| formula | symmetry | method | plasma energy [eV] | square root of the mean-square Fermi velocity [×10⁵ m/s] | ρ_0 × λ [×10⁻¹⁶ Ω m²] | minimum plasma energy ħω_p [eV] | Drude plasma energy (maximum over directions) [eV] | ρλ product along the best axis [×10⁻¹⁶ Ω m²] |
|---|---|---|---|---|---|---|---|---|
| hexagonal Ga3IrNi2Hf3 | No. 189 | r2SCAN | 2.94 | 3.38 | 21.2 | 1.41 | 4.69 | 8.90 |
| MnPd7Sb2As2 | I4/mmm | r2SCAN | 4.34 | 6.18 | 17.5 | 3.03 | 4.86 | 14.2 |
| monoclinic Ag3TeS3 | No. 11 | r2SCAN | 2.30 | 4.16 | 44.9 | 0.59 | 3.78 | 18.1 |
| YbNiB4 | Pbam | r2SCAN | 2.01 | 2.12 | 28.9 | 1.58 | 2.67 | 17.2 |
| YPdGa | P-6m2 | r2SCAN | 5.24 | 6.23 | 11.6 | 4.94 | 5.38 | 11.5 |
| CrFe4 | Fmmm | r2SCAN | 5.21 | 4.20 | 8.91 | 4.31 | 5.79 | 6.71 |
| hexagonal Ga4Ag6Sr | No. 187 | r2SCAN | 5.47 | 7.96 | 14.1 | 5.00 | 6.32 | 11.1 |
| Nb2NiSe5 | Cmcm | r²SCAN+rVV10 | 1.17 | 2.44 | 101 | 0.27 | 1.88 | 41.4 |
| rhombohedral Zn2PdBa | No. 160 | r2SCAN | 4.94 | 6.24 | 14.0 | 3.23 | 5.60 | 11.7 |
| monoclinic IrO5P | No. 15 | r2SCAN | 2.78 | 3.98 | 27.5 | 1.23 | 4.43 | 12.2 |
| monoclinic Pd6Ba2GeSb | No. 12 | r2SCAN | 2.76 | 4.05 | 28.4 | 2.18 | 3.06 | 24.4 |
| hexagonal Ni5Pr | No. 191 | r2SCAN | 4.18 | 3.56 | 11.4 | 3.93 | 4.63 | 9.09 |